Computed values

Compound  System  Method  Remark  (-1/-2) charge transition level above the Si VBM [eV]
interfacial Si vacancy (V_Si) at SiO$_{2}$/Si(001), model 3  4.8 Å into the Si from interface 2, at a site bonded to 4 Si  r²SCAN  one site in one model; one charge is only metastable; a nearby site is lower; a lower state of another sort isn't counted; the defect moves or rebonds away from this site; the carrier is trapped on other atoms nearby; not converged with the cell's size; the same calculation in HSE06 missed its lab check  1.07